First-principles data

the HfSi(210) surface reaction SiBr2* → SiBr* + Br* (Si-terminated slab, cell edges b < c < a) was studied in optB88-vdW//rev-vdW-DF2 (remark: not checked against measurements), where its reaction energy (each species adsorbed separately) equals -0.27 eV.

An Y-on-Ti substitution in rutile TiO2 (charge 0, spin 1/2, about C1 symmetry, nucleus: O with 2 Ti at 1.89 to 1.90 Å and 1 Y at 2.18 Å, 2.67 Å from the atom with the most spin) was studied in HSE, where its isotropic ¹⁷O hyperfine coupling a equals -4.26 MHz, its axial ¹⁷O hyperfine coupling b (A∥ = a + 2b) equals -4.27 MHz, its quadrupole coupling eQVzz/h of ¹⁷O equals -1.71 MHz, its field-gradient asymmetry η equals 0.37, its net spin on the atom (in its Voronoi cell) equals 0.023 electrons and its net s spin on the atom (in its PAW sphere) equals 0.001 electrons.